DFT results

DFT (r2SCAN) run on Mg₇Al (space group #139), neutral magnesium vacancy (V_Mg) (next to 12 Mg), 40-atom cell finished: density of states within about 0.4 eV of the Fermi energy = 0.419 states/eV per atom
hybrid DFT (HSE06) run on LaCuZnGa₂ (space group #119), neutral copper-on-gallium antisite defect (Cu_Ga), 25-atom cell finished: density of states within about 0.4 eV of the Fermi energy = 0.392 states/eV per atom
DFT (PBEsol) run on TiPo (space group P63/mmc), (11-20) surface, 3.7 Å film finished: density of states within about 0.4 eV of the Fermi energy = 2.136 states/eV per atom
DFT (r2SCAN) run on Rb₂NbCl₄Br₂ (space group #139) finished: density of states within about 0.4 eV of the Fermi energy = 0.791 states/eV per atom, Hill-averaged shear modulus GH = 7.61 GPa, Hill-averaged Young's modulus = 19.48 GPa, C11 = 27.23 GPa, C12 = 6.63 GPa, C13 = 10.83 GPa
DFT (r2SCAN) run on BaBi₄O₆Cl₂ (space group #139), neutral oxygen vacancy (V_O) (next to 2 Bi), 26-atom cell finished: density of states within about 0.4 eV of the Fermi energy = 0.093 states/eV per atom
r²SCAN+SOC run on CaY₂Al₉ (space group #166), substitutional hafnium impurity at the calcium site (Hf_Ca), 1 in 4 finished: density of states within about 0.4 eV of the Fermi energy = 0.440 states/eV per atom
DFT (PBEsol) run on TiTa₂NiAl₈ (space group #69) finished: density of states within about 0.4 eV of the Fermi energy = 0.494 states/eV per atom
mBEEF run on PtNi₃Si₄ (space group #11), substitutional antimony impurity at the silicon site (Sb_Si) (next to 6 Ni and 2 Si), 1 in 16 finished: density of states within about 0.4 eV of the Fermi energy = 0.303 states/eV per atom